compound	space group	system	theory	remark	result
rhombohedral AlCu	R-3m	-	PBE	-	density of states N(E) averaged over approximately EF ± 0.2 eV 0.313 states/eV per atom; Fermi-surface average of vF 9.731 10⁵ m/s; energy relative to the C2/m phase 101.1 meV atom⁻¹
monoclinic Fe₄Ni₈As₅	C2/m	-	PBE	-	a 12.81 Å; unit cell dimension b 5.138 Å; c-axis length 8.999 Å; β (conventional cell) 134.4 °
TaNbP2	R-3m	-	LDA	doubtful	Fermi-surface average of vF 5.782 10⁵ m/s
orthorhombic ordered Mg₀.₇₅Zn₀.₂₅O	Pmmm	-3% uniaxial strain along [100]	HSE06@PBE	-	calculated lowest direct bandgap 5.444 eV
AgTe3	R3m	on the lattice of InTe3	AM05	-	density of states N(E) averaged over approximately EF ± 0.2 eV 0.633 states/eV per atom; Fermi-surface average of vF 5.560 10⁵ m/s
orthorhombic TiTaSiGe	Pmn2₁	-	PBE	-	a 3.491 Å; unit cell dimension b 7.770 Å; c-axis length 4.772 Å; D_calc 8.455 g/cm^3; nearest-neighbor distance averaged over all atoms 2.598 Å
trigonal copper indium sulfide	P3m1	-	MS2	doubtful: it includes the strain energy of another functional's geometry	energy relative to the I-42d phase 76.88 meV atom⁻¹
trigonal CdSnSb₂	P3m1	+3% uniaxial strain along [0001], other dimensions held	PBEsol	-	nearest-neighbor distance averaged over all atoms 2.808 Å; d_min(Cd–first shell) 2.744 Å; longest center-to-vertex distance in the Cd coordination polyhedron 2.950 Å